formula & system & theory & remark & result \\
\hline
clean Mo(110) & reaction MoF6 → MoF4* + F* + F* at a full inhibitor layer of pyridine (bound by pyridine → C5H4N* + ½ H2; 4.6 per nm²), supercell area of 1.54 nm² & r2SCAN+rVV10 & not checked against measurements; the inhibitors move aside, over an unknown barrier; the top may be a constrained point on the way into the layer & transition-state energy relative to the separated reactants -1.60 eV \\
clean Ru(10$\bar{1}$0) & reaction MoO2Cl2 → MoO2Cl* + Cl* at a full inhibitor layer of (dimethylamino)trimethylsilane (bound by SiMe3(NMe2) → SiC5H14N* + ½ H2; 2.2 per nm²), supercell area of 0.92 nm² & rev-vdW-DF2//r2SCAN+rVV10 & not checked against measurements; its electronic state is in doubt; r2SCAN+rVV10's magnetism here may be an artefact & transition-state energy relative to the separated reactants -3.18 eV; activation energy from the adsorbed state 0.22 eV; reaction energy to the adsorbed products, relative to the separated reactants -3.47 eV \\